Computed values

- amorphous 3:2:1 indium-gallium-zinc oxide, In atom (bonded to 6 O at 2.07 to 2.29 Å) (the lower in coupling of 2 such), defect-free, quenched sample 5: LAK on r2SCAN geometries (remark: such values missed their lab check, which had only other elements; a learned potential made the glass) nuclear quadrupole interaction constant C_Q(¹¹⁵In) -268 MHz
- gaseous Ir(NMe2)2, name: bis(dimethylamido)iridium: CCSD(T)//ωB97X-D3(BJ) (remark: not checked against measurements; a ground state's spin is unsure) adiabatic IE 7.22 eV